According to DFT (r2SCAN), BiAlO3 in Pnma has an energy spacing of the two uppermost valence bands of 0.00 eV.
According to DFT (r2SCAN), NaGaMo2O8 in C2/c has an energy spacing of the two uppermost valence bands of 0.00 eV.
At the DFT (r2SCAN) level, KNH2SO3 in Pbcm shows an energy spacing of the two uppermost valence bands of 0.00 eV.
According to DFT (r2SCAN), NaMgIrH6 in P-43m has an energy spacing of the two uppermost valence bands of 0.00 eV.
At the r2SCAN+rVV10 level, Sr8P5H in I-4 shows an energy spacing of the two uppermost valence bands of 0.00 eV.
At the DFT (r2SCAN) level, BaSr3N2H2 in Cm shows an energy spacing of the two uppermost valence bands of 0.01 eV.
According to r2SCAN+rVV10, ThNI in P4/nmm has an energy spacing of the two uppermost valence bands of 0.00 eV.
According to DFT (r2SCAN), NaAlH3 in Imm2 has an energy spacing of the two uppermost valence bands of 2.44 eV.
According to r2SCAN+rVV10, NH4In(C2O4)2·2H2O in P6222 has an energy spacing of the two uppermost valence bands of 0.00 eV.
According to DFT (r2SCAN), Li3CaCuN2 in Imma has an energy spacing of the two uppermost valence bands of 0.02 eV.
According to r2SCAN+rVV10, RbTl2CuO2 in Pnnm has an energy spacing of the two uppermost valence bands of 0.00 eV.
At the DFT (r2SCAN) level, Li2BeSiS4 in I-4 shows an energy spacing of the two uppermost valence bands of 0.21 eV.